Calculated properties

Compound	Space group	System	Theory	Remark	Result	observed
Li₅AsO	F4̄3m, #216	-	PBEsol	-	hole mass (harmonic mean over directions) 0.222 m_e	-
AgBr	Cmcm	-	GLLB-SC	-	hole mass (harmonic mean over directions) 0.794 m_e	AgBr (Fm-3m): hole mass 0.79 m_e (single crystal, polaron mass; one of two values from band anisotropy, cyclotron resonance)
PbSnNF	Amm2, #38	-	SCAN	-	hole mass (harmonic mean over directions) 0.692 m_e	-
LaYGa₂O₆	R32, #155	-	PBEsol	doubtful	hole mass (harmonic mean over directions) 1.614 m_e	-
ordered In₀.₇₅Ga₀.₂₅N	C2/m, #12	-	PBE	doubtful	hole mass (harmonic mean over directions) 0.568 m_e	-
HfGeSi₂O₈	Pm, #6	+3% biaxial strain in the (010) plane	optB86b-vdW	-	hole mass (harmonic mean over directions) 1.806 m_e	-
Hf3S5Se	-	sheet	r2SCAN	-	hole mass (harmonic mean over directions) 0.264 m_e	-
tin(II) oxide (SnO)	Pmn2₁, #31	-	PBE+D3(BJ)	-	hole mass (harmonic mean over directions) 0.895 m_e	-
ordered W₀.₅Mo₀.₅S₂	Cm, #8	-2.4% biaxial strain in the (100) plane	r2SCAN+D3(BJ)	-	hole mass (harmonic mean over directions) 0.805 m_e; energy relative to the unstrained cell 20.68 meV/atom; mean in-plane stress, positive in tension -7.851 GPa	-
Sr₃ReH₇	P6₃/mmc, #194	-	RPBE	-	hole mass (harmonic mean over directions) 2.268 m_e	-
InAl2P3	P3m1	-	PBE+D3(BJ)	-	hole mass (harmonic mean over directions) 0.300 m_e	-
ordered W₀.₇₅Mo₀.₂₅O₃	Pmm2, #25	-1.5% biaxial strain in the (001) plane	PBE	doubtful	hole mass (harmonic mean over directions) 1.567 m_e	-